DFT results

formula & case & method & remark & Bader charge of the attacked Hf [e] & Bader charge of the leaving O [e] & Bader charge of the molecule's S [e] & Bader charge of the transferred H [e] \\
\hline
amorphous HfSiO$_{4}$ network & reaction Hf-O + H2S → Hf-SH + H-O of one molecule with one Hf-O bond, with the molecule sitting beside a single 1.97 Å bond picked because its product lies low, unreacted, with 6 O on the attacked Hf and 2 Hf on the leaving O at 107° to the bond & r2SCAN+rVV10 & a learned potential made the glass; other bonds change too & 2.64 & -1.20 & -0.27 & 0.06 \\